Calculated properties

At the r2SCAN+rVV10 level, a shorted capacitor of tetragonal (P4mm) PbZr0.5Ti0.5O3 (001) between Ag(001) electrodes (17 cation planes thick, ending in (Zr,Ti)O2, ordered alloy, fcc Ag strained to fit the film, abrupt single-domain model, planes counted from the interface that the polarization points away from) (remark: not checked against measurements) shows a cation–anion polar displacement along the film normal in cation plane 13 of 0.30 Å, a cation–anion polar displacement along the film normal in cation plane 14 of 0.40 Å, a cation–anion polar displacement along the film normal in cation plane 15 of 0.30 Å, a cation–anion polar displacement along the film normal in cation plane 16 of 0.37 Å and a cation–anion polar displacement along the film normal in cation plane 17 of 0.34 Å.
According to transition-state theory on rev-vdW-DF2//r2SCAN+rVV10, the reaction OH* + AcOH → OAc* + H2O (AcOH = acetic acid) on Mo native oxide, modeled as a-MoO3 with 4.1 OH/nm² (A = 1.46 nm², P = 10 Pa) (remark: this method missed its lab check on sticking probabilities; a lower path may exist; one patch of a glass that a learned potential made) has an Arrhenius activation energy of the surface reaction starting from the adsorbed state at 250 °C of 0.61 eV, a log10[k(250 °C)/s⁻¹] for the adsorbed precursor state reacting of 6.3, a decadic logarithm of the reverse reaction rate constant, k in s⁻¹, at 250 °C of 12.1 and a log10 of the reaction probability at 250 °C of -2.3.
According to HSE06 on r2SCAN geometries, an In atom (bonded to 5 O; to 6 O without the defect; 2.38 Å from the defect) at an O vacancy (charge +2; the missing O was bonded to 2 In and 1 Zn; nearest metals Zn at 2.1 Å, In at 2.4 Å, In at 2.4 Å, Zn at 3.0 Å and In at 3.3 Å) in amorphous In-Ga-Zn-O (In:Ga:Zn = 5:1:6) (remark: such values missed their lab check, which had only other elements; a learned potential made the glass; includes a lasting rearrangement of the glass) has a ¹¹⁵In quadrupole coupling C_Q (eQV_zz/h) of -310 MHz.
According to PW6B95-D3(BJ)//ωB97X-D3(BJ), the gas-phase reaction WF6 + SiH3OH → W(OSiH3)F5 + HF (second reactant: a molecular model of a lone silanol, in its smallest model; surface modeled: silica) (remark: not checked against measurements) has a reaction enthalpy ΔH_r (298 K) of -20.1 kJ mol⁻¹.